Simulation summary

Zn₃Ti₄Sc₂N₃ (#15) was studied in r²SCAN, where its nearest neighbours (Ti–N) equals 2.04 Å, its nearest neighbours (Sc–N) equals 2.25 Å and its nearest neighbours (Zn–Zn) equals 2.65 Å.
Within r²SCAN, TiCuAl (Cmcm) is found to have a mean Bader basin volume (Ti) of 11.7 Å³, a mean Bader basin volume (Cu) of 17.3 Å³ and a mean Bader basin volume (Al) of 13.9 Å³.